Simulation summary

rhombohedral NaCrTe2 [No. 166], in the unit cell of AgCrTe2 by PET-OMat-S (machine-learned potential) (remark: doubtful: the result may have an error that comes from the set-up or the analysis) -> elastic constant C13 40.10 GPa
rhombohedral ZnAlSbSe [No. 160] by r²SCAN -> elastic constant C13 30.88 GPa, elastic constant C33 114.8 GPa, elastic constant C44 27.21 GPa, νH 0.271, aggregate compressional wave velocity VP 4.563 km/s, transverse sound velocity vt of the polycrystalline aggregate 2.556 km/s
rhombohedral TaTe2 [No. 160], at 6 GPa by vdW-DF-C09 -> elastic constant C13 40.87 GPa, elastic constant C33 158.3 GPa, elastic constant C44 35.25 GPa, νH 0.273
tetragonal CdHgTe2 [No. 123] by GGA-PBEsol -> elastic constant C13 31.88 GPa, elastic constant C33 115.0 GPa, elastic constant C44 16.27 GPa, νH 0.322, aggregate compressional wave velocity VP 3.198 km/s, transverse sound velocity vt of the polycrystalline aggregate 1.638 km/s
KIrSe2 [R-3m] by r²SCAN -> elastic constant C13 37.04 GPa, elastic constant C33 71.58 GPa, elastic constant C44 31.49 GPa, νH 0.262, aggregate compressional wave velocity VP 3.983 km/s, transverse sound velocity vt of the polycrystalline aggregate 2.262 km/s
tetragonal ZrTiNi2Si2 [No. 115] by r²SCAN -> elastic constant C13 98.92 GPa, elastic constant C33 286.5 GPa, elastic constant C44 93.66 GPa, νH 0.254, aggregate compressional wave velocity VP 7.132 km/s, transverse sound velocity vt of the polycrystalline aggregate 4.094 km/s
tetragonal VAs2 [No. 139] by GGA-PBEsol -> elastic constant C13 101.1 GPa, elastic constant C33 173.2 GPa, elastic constant C44 61.98 GPa, νH 0.276, aggregate compressional wave velocity VP 5.580 km/s, transverse sound velocity vt of the polycrystalline aggregate 3.106 km/s
tetragonal AgPbSeF [No. 129] by r²SCAN -> elastic constant C13 50.15 GPa, elastic constant C33 74.09 GPa, elastic constant C44 23.89 GPa, νH 0.339, aggregate compressional wave velocity VP 3.339 km/s, transverse sound velocity vt of the polycrystalline aggregate 1.649 km/s